Calculations on tetrakis(dimethylamido)zirconium adsorbed on bare Mo(110) (1.12 nm² cell) with RPBE//r2SCAN+rVV10 (remark: not checked against measurements; crowded by its periodic images) yield a molecular adsorption energy (negative if bound) of -0.20 eV.

With r2SCAN+rVV10, we obtain for tricarbonyl(trimethylenemethane)ruthenium adsorbed on a full inhibitor layer of ethanethiol (bound by EtSH → C2H5S* + ½ H2; 6.1 per nm²) on bare Cu(111) (1.48 nm² cell) (remark: not checked against measurements) a molecular adsorption energy (negative if bound) of -0.33 eV.

Calculations on methoxo(methyl)bis(methylcyclopentadienyl)hafnium adsorbed on a full inhibitor layer of acetic acid (bound by AcOH → C2H3O2* + ½ H2; 7.6 per nm²) on bare Ru(0001) (1.57 nm² cell) with r2SCAN+rVV10 (remark: not checked against measurements) yield a molecular adsorption energy (negative if bound) of -0.61 eV.

With HSE06-D3(BJ)//r2SCAN+rVV10, we obtain for MoCl5 adsorbed on a full inhibitor layer of aniline (bound by aniline + OH* → C6H6N* + H2O; 4.2 per nm²) on amorphous HfO2 with 6.7 OH per nm² (1.19 nm² cell) (remark: not checked against measurements; one patch of a glass that a learned potential made; the adsorbed precursor is ionized, so this holds only at about one per cell) a molecular adsorption energy (negative if bound) of -1.00 eV.

Calculations on tricarbonyl(trimethylenemethane)ruthenium adsorbed on a full inhibitor layer of 1,2,4-triazole (bound by triazole + OH* → C2H2N3* + H2O; 3.4 per nm²), less one molecule per cell, on amorphous SiO2 with 4.1 OH per nm² (1.45 nm² cell) with r2SCAN+rVV10 (remark: not checked against measurements; one patch of a glass that a learned potential made; the slab has a lower form) yield a molecular adsorption energy (negative if bound) of -0.66 eV.

With optB88-vdW//r2SCAN+rVV10, we obtain for HfCl4 adsorbed on a full inhibitor layer of ethanol (bound by EtOH + OH* → C2H5O* + H2O; 5.4 per nm²), less one molecule per cell, on amorphous Al2O3 with 7.2 OH/nm² (1.11 nm² cell) (remark: not checked against measurements; one patch of a glass that a learned potential made; the slab has a lower form) a molecular adsorption energy (negative if bound) of -1.55 eV.

With HSE06-D3(BJ)//r2SCAN+rVV10, we obtain for MoCl5 adsorbed on a full inhibitor layer of methanesulfonic acid (bound by MeSO3H + NH2* → CH3SO3* + NH3; 3.4 per nm²), less one molecule per cell, on a-Si3N4 with an areal density of 4.3 per nm² for NH2 and 4.3 per nm² for NH (1.16 nm² cell) (remark: not checked against measurements; one patch of a glass that a learned potential made; the slab has a lower form) a molecular adsorption energy (negative if bound) of -1.19 eV.

Calculations on tetrakis(dimethylamido)hafnium adsorbed on a full inhibitor layer of aniline (bound by aniline → C6H6N* + ½ H2; 2.0 per nm²) on bare W(110) (1.48 nm² cell) with r2SCAN+rVV10 (remark: not checked against measurements; its electronic state is in doubt) yield a molecular adsorption energy (negative if bound) of -1.01 eV.

Calculations on aniline adsorbed on TiN(111), with a full layer of NH in the places of the next N (0.93 nm² cell) with RPBE//r2SCAN+rVV10 (remark: not checked against measurements) yield a molecular adsorption energy (negative if bound) of 0.32 eV.